Calculated properties

* gas-phase reaction MnBr(CO)5 → MnBr(CO)4 + CO: a collision-limit estimate on ωB97M-V//PBE0-D3(BJ) (remark: not checked against measurements) log10(k∞,max/s⁻¹) at 200 °C 6.3, log10(k∞,max/s⁻¹) at 300 °C 8.4, log10(k∞,max/s⁻¹) at 400 °C 9.9